Computed values

r2SCAN-D4/SMD//B3LYP-D4 with no outer waters run on conversion of [ScF3(H2O)3] (OC-6, S = 0) into [ScF3(H2O)2] (TBPY-5, S = 0) under aqueous conditions, water gained or lost referenced to the liquid (remark: not checked against measurements) finished: standard Gibbs energy change at 25 °C = 18.3 kJ/mol
RPBE run on single Ir adatom at an Bi-substituted A-type step of Ir(111), with every second edge atom replaced by Bi (remark: the same calculation in r2SCAN+rVV10 missed its lab check on metal adatoms; the adatom is metastable, as it's lower once it enters or rearranges the surface; the added element's arrangement is assumed) finished: adsorption energy at the step's foot, from the free atom (negative if bound) = -5.697 eV